beta-Si3N4 (space group P63/m), Nb on Si's site, net spin 1 μB at charge 0 and 2 μB at charge -1; r²SCAN (remark: such energies were too low in their lab check); vertical optical emission energy, conduction band to defect, charge 0 before capture 0.86 eV; vertical photoionisation energy for electron release from charge state -1 2.44 eV; classical (Franck-Condon) emission energy for radiative hole capture at charge -1 2.55 eV; Franck-Condon photoionization energy for hole release from charge 0 4.12 eV
gaseous nBuOH, name: 1-butanol; ωB97X-D3(BJ); r_min(C–H bond) 1.101 Å; longest C–H bond length 1.108 Å; shortest carbon–carbon bond length 1.520 Å; greatest internuclear distance between two C atoms bonded to each other 1.527 Å; r(C–O) 1.425 Å; r(O–H) 0.963 Å
Si40C44H60 model of a-SiC:H at 42 at% H, reaction Si-H + H2O → Si-OH + H2 of one molecule with one Si-H bond, arithmetic mean across 3 typical bonds; r²SCAN on r²SCAN+rVV10 geometries (remark: the same calculation in r2SCAN+rVV10 missed its lab check on reaction energies; the glass is a bond-switching model); E(reacted glass) + E(gas-phase by-product) − E(pristine glass) − E(gas-phase reactant) -0.67 eV
formation of the [Ta(C2H3O2)(OH)5]⁻ anion by H⁺ release from aqueous [Ta(C2H3O2)(OH)4(H2O)], ligand, in any protonation state: acetate; PBE0-D3(BJ)/SMD//B3LYP-D4 with 12 explicit outer waters (remark: the same calculation in ωB97M-V/SMD missed its lab check; the method's mean absolute error on like measurements is 2.2 log units); pK_a at 25 °C 4.6
clean Cu(110), butanethiol adsorbed, A = 1.08 nm² per cell; transition-state theory on r²SCAN+rVV10; molecular desorption activation energy from the local Arrhenius slope at 250 °C 1.31 eV; log10 of the attempt frequency for molecular desorption in s⁻¹ at 250 °C 17.4; log10 k_des (k_des in s⁻¹) for desorption of the intact molecule at 150 °C 1.8; log10 k_des (k_des in s⁻¹) for desorption of the intact molecule at 250 °C 4.8; log10 k_des (k_des in s⁻¹) for desorption of the intact molecule at 350 °C 6.8; log10 k_des (k_des in s⁻¹) for desorption of the intact molecule at 450 °C 8.2
a-Al2O3 slab with 7.2 surface OH per nm², reaction O-H* + GeCl4 → O-GeCl3* + HCl, A = 1.11 nm² per cell; rev-vdW-DF2//r²SCAN+rVV10 (remark: not checked against measurements; one patch of a glass that a learned potential made; the slab has a lower form); ΔE_rxn (separated reactants → adsorbed products) -0.65 eV; reaction energy including product desorption, relative to the separated reactants -0.26 eV; byproduct desorption energy, E_des 0.39 eV
amorphous In-Ga-Zn oxide (In:Ga:Zn = 1:4:1), O atom (bonded to 1 In and 2 Ga; 2.69 Å from the defect) at interstitial H (charge -1; as a hydroxyl; nearest metals Ga at 2.4 Å, In at 2.4 Å, Ga at 2.6 Å, Ga at 2.7 Å and Ga at 3.3 Å); HSE06 on r²SCAN geometries (remark: such values missed their lab check; a learned potential made the glass; metals trap two of the electrons, and in HSE06 such forms are almost never as stable as charge +1; includes a lasting rearrangement of the glass); C_Q(¹⁷O) -2.94 MHz
gas-phase dissociative ionization e⁻ + TeCl(OiPr) → TeCl⁺ + OiPr + 2 e⁻; PBE0-D3(BJ)//ωB97X-D3(BJ) (remark: not checked against measurements); thermochemical onset at 0 K 11.02 eV
(101) face of alpha-cristobalite SiO2 carrying 4.9 hydroxyls per square nanometre as single silanols, Si atom (in C3H8Si; bonded to 3 C, and to O of the surface) of the adsorbed product of the step O-SiMe3* + H → O-SiMe2(CH2)* + H2 (earlier: SiMe3(NMe2) binds at O-H and loses NMe2 as HNMe2), adsorbate coverage of 0.61 per nm²; r²SCAN ΔSCF on r²SCAN+rVV10 geometries (remark: not checked against measurements; the product may have lower forms); Si 2p3/2 CLS (reference: Si bonded to N and 3 C in SiMe3(NMe2) vapor) 0.81 eV; initial-state part of the Si 2p3/2 shift (relative to Si bonded to N and 3 C in gaseous SiMe3(NMe2)) 1.21 eV; final-state (screening) part of the Si 2p3/2 shift (relative to Si bonded to N and 3 C in gaseous SiMe3(NMe2)) -0.40 eV
Cl abstraction from SiCl2OCH(CH2N(CH3)2)(CH3)* by the Si-terminated NiSi2(111) surface to give SiClOCH(CH2N(CH3)2)(CH3)* and Cl*; RPBE//rev-vdW-DF2 (remark: not checked against measurements); energy change of the surface reaction, each species adsorbed on its own 0.26 eV
(0001) slab of AlN in the wurtzite structure between the LaO faces of shorted LaNiO3(001) electrodes, abrupt single-domain model, 8 cation planes across the film, cubic perovskite LaNiO3 lattice-matched to the film by strain; LDA on r²SCAN+rVV10 geometries (remark: the same calculation in r2SCAN+rVV10 missed its lab check; an electrode reconstructed; a band edge is near the Fermi level in r2SCAN+rVV10, so carriers may spill into the film; includes any change in the interface's bonding); change in electron barrier height on polarisation reversal (pointing away from the electrode minus towards it) 4.00 eV
Ti at the (11-22)[1-100] symmetric tilt grain boundary of hcp Ru, most energetically favourable site, 1 impurity atom per 0.95 nm²; r²SCAN; nearest Ru neighbour distance from the Ti solute 2.64 Å; Bader charge on the Ti solute atom 1.46 e; on-site moment of the Ti solute by Hirshfeld population analysis 0.00 μB; volume of the Voronoi polyhedron around the Ti solute 14.6 Å³
Zr dopant on the Hf site at the 180° (010) domain wall in orthorhombic Pca2_1 Hf0.5Zr0.5O2, with the tetragonal pattern kept and the polar layers in register, cations ordered in planes that alternate along c, at +1% biaxial strain across the polar axis, charge 0, defect at (0, 0, 0) of the non-polar parent's cell, one defect per 53 Å² of wall, wall moving with oxygen staying in its cation tetrahedron; LDA on r²SCAN+rVV10 geometries (remark: not checked against measurements); Ea for the wall step through the defect, easier direction 0.102 eV; activation energy of the single wall step that crosses the defect, taken in the harder direction 0.129 eV; overall migration barrier of the domain wall past the defect in the easier direction 0.156 eV; overall energy barrier for the domain wall to pass the defect, harder direction 0.162 eV; Eb of the pristine domain wall (same wall area) 0.138 eV
AlTa2C (space group P6_3/mmc, #194), neutral carbon monovacancy, C chemical potential set to that of the pure element; r²SCAN (remark: not checked against measurements); energy of formation 2.20 eV
generalized stacking fault at half of the 1/6[11-2] displacement on (111) in a random fcc Cu0.75Ni0.25 alloy, local composition same as the bulk alloy (unsegregated); RPBE on r²SCAN geometries (remark: not checked against measurements); generalized stacking-fault energy γ_GSF 184 mJ/m²
Ge dangling bond backed by two O and one Ge near the GeO2/Ge(001) interface (model 2), 1.1 Å into the amorphous GeO2 from interface 1, total charge +1, reaction: Ge-H + H on an anion → bare Ge + H2; r²SCAN + harmonic transition-state theory (remark: one path at one site in one model; the bonds that change differ from those named; only H's modes are counted; no tunnelling; not checked against measurements); hydrogen-to-deuterium isotope effect on the forward reaction rate at 125 °C 3.2; hydrogen-to-deuterium isotope effect on the forward reaction rate at 400 °C 2.1; reverse-rate isotope ratio, H over D, at T = 125 °C 1.8; reverse-rate isotope ratio, H over D, at T = 400 °C 1.8
Re(0001) with 1.0 Cl per nm² on its terrace, etch step *ReCl2 + *Cl → ReCl3(g) (the Re is an adatom, and takes Cl from the terrace), 1.05 nm² cell; r²SCAN+rVV10 (remark: the open-shell product is less sure); ΔZPE of reaction with the products at infinite separation -0.04 eV
amorphous In-Zn oxide (In:Zn = 1:5), In atom (bonded to 5 O; to 6 O without the defect; 2.17 Å from the defect) at an O vacancy (charge 0; the missing O was bonded to 1 In and 3 Zn; nearest metals Zn at 1.7 Å, Zn at 1.8 Å, Zn at 2.1 Å, In at 2.2 Å and Zn at 2.9 Å); HSE06 on r²SCAN geometries (remark: such values missed their lab check, which had only other elements; a learned potential made the glass; it may ionize in a larger cell; the sign means little, as η is near 1); ¹¹⁵In quadrupolar coupling constant C_Q -141 MHz
gas-phase dissociative electron attachment e⁻ + Si(OMe)2 → Si(OMe)⁻ + OCH3; CCSD(T)//ωB97X-D3(BJ) (remark: not checked against measurements); thermochemical onset at 0 K 4.37 eV
OSG (SiCOH) with a Si-CH2-Si to Si-O-Si ratio of 1:3 (Si32C16O48H32 cell), reaction Si-C + HF → Si-F + H-C of one molecule with one Si-C bond, one bond chosen for product stability, 1.87 Å long, coordination 2 O + 2 C at the attacked Si and 2 H + 2 Si at the leaving C, angles to the bond at that C 107°, 111°, 116°; r²SCAN on r²SCAN+rVV10 geometries (remark: not checked against measurements; the glass is a bond-switching model); E(pre-reaction complex) − E(empty glass) − E(free molecule) -0.41 eV
amorphous indium gallium zinc oxide with an atomic ratio of In:Ga:Zn = 5:1:3, Ga atom (bonded to 4 O; 2.59 Å from the defect) at interstitial H (charge -1; as a hydroxyl; nearest metals Ga at 2.4 Å, Ga at 2.6 Å, Zn at 2.6 Å, In at 2.7 Å and In at 2.8 Å); HSE06 on r²SCAN geometries (remark: such values missed their lab check; a learned potential made the glass; it may ionize in a larger cell; metals trap two of the electrons, and in HSE06 such forms are almost never as stable as charge +1; includes a lasting rearrangement of the glass); nuclear quadrupole coupling constant C_Q of ⁷¹Ga 15.8 MHz
cubic Y2O3 (space group Ia-3), C on O's site next to a vacancy of O, in the lowest form on its migration path; r²SCAN (remark: a rival form or path lies close; not checked against measurements); V_rel (q = 0) -0.7 Å³
HfF4 in the amorphous phase, reaction Hf* + 4 F* + 4 HCl(g) → Hf vacancy + HfCl4(g) + 4 HF(g) at a top Hf atom (originally bonded to 6 F), surface area of 1.39 nm² per cell; r²SCAN+rVV10 (remark: this method missed its lab check on which materials etch; one site of one small amorphous model); ΔE_rxn per atom removed (overall reaction) 3.76 eV
charge-compensated Gd/Ga co-doped polar orthorhombic Hf0.5Zr0.5O2 (Pca2_1) with Gd on 3.12% and Ga on 3.12% of cation sites and vacancies on 1.56% of O sites, zero external stress, random alloy modelled by one Hf15Zr15GdGaO63 SQS; r²SCAN (remark: not checked against measurements); cell parameter a 5.264 Å; unit-cell dimension along the b axis 5.061 Å; unit-cell dimension along the c axis 5.093 Å
neutral Cr atom interacting with a neutral Ga atom in vacuum, lowest state identified, atoms colliding head-on, vs. initial relative kinetic energy; scalar-relativistic CCSD(T) (remark: not checked against measurements; less sure, as one determinant describes the pair poorly); distance of closest approach at 30 eV 1.265 Å
Al-doped HfO2/SiO2/Si(001), model's 4 O atoms bonded to one Hf and one Si in the amorphous SiO2 on the channel's lower face in a stack; PBEsol on HSE06 geometries (remark: atoms' shifts narrowly missed their lab check; one small model of the interface; includes this model's interface dipole); mean initial-state O 1s chemical shift referenced to the average binding energy in the interior of the amorphous SiO2 on the upper channel surface -0.27 eV; lowest initial-state O 1s binding energy relative to its average within the amorphous SiO2 film on the top face of the channel -0.41 eV; max ΔBE_initial(O 1s) vs. the interior average of a-SiO2 on the upper channel surface -0.13 eV
Pbcn HfO2, pinned to the (011) surface mesh of the polar phase at +1% biaxial strain, own lowest-energy film orientation; LDA (remark: not checked against measurements); minimum pseudocubic lattice parameter 4.851 Å; second-longest pseudocubic lattice parameter 5.234 Å; longest pseudocubic axis 5.471 Å
sinoite (Si2N2O), silicon monovacancy, total magnetic moment 0 μB for q = -2 and 1 μB for q = -3, metastable configuration at q = -2; DD-r²SCAN; E(2-/3-) - E_VBM 4.07 eV; E_CBM - E(2-/3-) 3.97 eV
interfacial Si at coincident Mo(110)/Ti(0001), 1 solute per 1.05 nm², 15:14 surface unit cell match, twist angle 0.4°, Ti strain 1.4% and -0.6%; r²SCAN (remark: not checked against measurements; an idealized interface, with no sites tried inside the Ti; the partner has distorted); segregation energy at the preferred site with respect to the substitutional position in bulk Mo (negative = exothermic) -1.37 eV
Ag_Al at the Σ5 (310)[001] STGB of CsCl-type RuAl, most energetically favourable site, 1 impurity atom per 0.84 nm²; r²SCAN; nearest Al neighbour distance from the Ag solute 2.39 Å; nearest Ru neighbour distance from the Ag solute 2.73 Å; Bader charge on the Ag solute atom -0.52 e; volume of the Voronoi polyhedron around the Ag solute 16.2 Å³
a-InGaZnO4 obtained at a quenching rate of 3 K ps⁻¹, O atom (bonded to 2 In, 1 Ga and 1 Zn at 1.95 to 2.15 Å), defect-free quenched configuration #4; r²SCAN with semicore states (remark: such values missed their lab check; a learned potential made the glass); C_Q(¹⁷O) 2.18 MHz
In3Ir (space group Pnma, #62), r2SCAN-relaxed structure, c < a < b; LAK + Boltzmann transport with a constant relaxation time (remark: the same calculation in r2SCAN missed its lab check on Hall coefficients for a constant mean free path); ordinary Hall effect (OHE) coefficient in a weak a-axis magnetic field at 295 K (negative for electrons) 2.10 ×10⁻¹⁰ m³/C; ordinary low-field Hall coefficient RH for B ∥ b at 295 K (negative for electrons) 3.12 ×10⁻¹⁰ m³/C; ordinary weak-field Hall coefficient at 295 K with the field along the c axis (negative for electron-like carriers) 5.66 ×10⁻¹⁰ m³/C; ordinary ⟨RH⟩ (295 K, B → 0, orientation average) 3.63 ×10⁻¹⁰ m³/C